Relaxed structures from a DFT study of a free-standing (001) film of 6 cation layers cut from polar orthorhombic (Pca21) Hf0.5Zr0.5O2; polar axis c, Hf and Zr in alternate planes, 1×2 cell, with 2 × (OH⁻ added on the positive face and H⁺ added on the negative face), doped with 2 Sc for Hf and 1 O vacancy per 53 Å² cell

They can include metastable forms, forms that only their symmetry keeps from distorting, and reference structures, such as a clean host or a free molecule. Many lattices were held, and may come from another functional. Learned potentials proposed many of the starting structures, and made any amorphous part.

A film (4 H, 10 Hf, 49 O, 2 Sc and 12 Zr atoms), relaxed in r2SCAN+rVV10:
77
Lattice="5.0381 0 0 -0.0032 10.4978 0 0 0 30.1" pbc="T T F"
H 1.445 2.275 7.02
H 4.267 5.419 6.976
O 2.18 1.626 7.092
O 4.648 6.144 7.479
O 0.235 3.526 7.707
O 4.542 0.612 7.977
O 0.786 8.586 7.974
Zr 3.778 2.41 8.358
Zr 1.299 10.455 8.369
Sc 4.056 7.842 8.509
Sc 1.088 5.149 8.633
O 2.687 3.96 9.397
O 2.431 6.589 9.389
O 2.908 9.27 9.454
O 2.316 1.31 9.652
O 4.799 7.135 10.208
O 4.643 2.044 10.295
O 0.494 9.915 10.321
O 0.357 4.594 10.364
Zr 1.499 8.121 10.678
Hf 3.735 0.22 10.835
Hf 3.611 5.466 10.796
Zr 1.402 2.8 10.864
O 2.757 4.032 12.048
O 2.32 6.649 11.999
O 2.795 9.267 12.033
O 2.351 1.373 12.123
O 4.696 0.677 12.719
O 4.645 5.914 12.699
O 0.457 8.541 12.705
O 0.466 3.28 12.785
Hf 1.346 5.105 13.33
Zr 3.748 7.723 13.308
Hf 1.382 10.313 13.329
Zr 3.739 2.458 13.36
O 2.339 1.223 14.616
O 2.767 3.899 14.627
O 2.326 6.496 14.569
O 2.75 9.136 14.592
O 4.678 1.94 15.205
O 0.4 4.613 15.182
O 4.66 7.211 15.191
O 0.385 9.847 15.224
Zr 1.363 2.792 15.832
Hf 3.704 5.439 15.84
Zr 1.358 8.057 15.831
Hf 3.69 0.202 15.883
O 2.333 1.417 17.148
O 2.348 6.653 17.104
O 2.727 9.29 17.124
O 2.778 4.062 17.253
O 0.375 3.282 17.578
O 4.738 6.012 17.623
O 0.37 8.59 17.741
O 4.646 0.75 17.778
Hf 1.321 5.065 18.349
Hf 1.323 10.38 18.348
Zr 3.706 7.693 18.353
Zr 3.732 2.535 18.523
O 2.249 1.176 19.647
O 2.294 6.484 19.633
O 2.651 9.106 19.59
O 4.946 4.307 19.686
O 2.434 3.904 20
O 0.186 9.695 20.348
O 4.576 1.818 20.406
O 4.704 7.023 20.388
Hf 3.419 0.075 20.887
Hf 3.722 5.355 20.921
Zr 1.443 8.068 20.891
Zr 0.913 3.013 21.119
O 2.49 9.289 22.115
O 2.257 1.673 22.19
O 4.827 4.232 22.21
O 2.271 6.366 22.172
H 2.15 1.405 23.107
H 2.344 6.476 23.124
